r2SCAN+rVV10 predicts that the etch step (*O)3Si(CF3) + HCl(g) → (*O)3SiCl + CHF3(g) (HCl replacing CF3) on α-cristobalite SiO₂(101) slab terminated by 4.9 single Si–OH groups per nm² of surface (1.63 nm² cell) has an equilibrium length of the product's new Si-Cl bond of 2.04 Å.